DFT results

Crystal  Space group  Case  Method  Remark  Result
SbPO4  Cmcm  -  r2SCAN meta-GGA  -  effective mass of electrons 0.95 m0
CoRh2Zn  Cmmm  on the lattice of IrRh2Zn  MACE-MPA-0 (machine-learned potential)  without LO-TO splitting  highest Γ-point phonon frequency 208 cm⁻¹
Ga7As5Sb2  I-4m2  lattice parameters set to Al7As5Sb2 values  CAM-B3LYP  doubtful: the k-mesh, or the interpolation on it, may be too coarse  calculated Eg 4.54 eV
Mg2Zn3S4Se  I-4m2  -  r2SCAN meta-GGA  without LO-TO splitting  highest Γ-point phonon frequency 401 cm⁻¹
Co3Ga2Ge2  Immm  -  r2SCAN meta-GGA  -  unit-cell parameter a 3.885 Å; cell length b 4.033 Å; cell length c 11.50 Å; theoretical density 8.502 g cm⁻³; average nearest-neighbor distance ⟨dNN⟩ 2.380 Å
TiAgZnIn  P4mm  -  HISS  -  density of states within about 0.2 eV of the Fermi energy 0.364 states/eV per atom; average vF 6.044 10⁵ m/s
HfZrN2  P4/mmm  -  rSCAN  -  formation energy from the elements -2.00 eV per atom
Se2Br  C2/m  lattice parameters set to Se2Cl values  rVV10  -  lowest Γ-point phonon frequency excluding acoustic modes (imaginary reported as negative) 46.57 cm⁻¹
TiPdNiGa  F-43m  on the lattice of TiPdNiAl  AM05  -  density of states within about 0.2 eV of the Fermi energy 0.833 states/eV per atom; average vF 2.777 10⁵ m/s; max. atomic spin moment ms 0.000 μB
SbGaF6  R-3  lattice parameters set to SbAlF6 values  PET-MAD-S 1.6+D3(BJ) (machine-learned potential)  -  lowest Γ-point phonon frequency excluding acoustic modes (imaginary reported as negative) 101.6 cm⁻¹
TiO2  Pna2_1  +1% [010] uniaxial strain  PET-OMAD-S (machine-learned potential)  -  strain energy 0.273 meV atom⁻¹; axial stress under uniaxial loading (tensile positive) 0.359 GPa
NbTiMo4  Cmmm  -  DFT (PBEsol)  -  density of states within about 0.2 eV of the Fermi energy 0.577 states/eV per atom; shear modulus (VRH average) 103.0 GPa; VRH Young's modulus 268.8 GPa; ħω_p (directional average) 6.769 eV; directionally averaged resistivity–mean free path product 7.622 10⁻¹⁶ Ω m²; VRH Poisson's ratio 0.305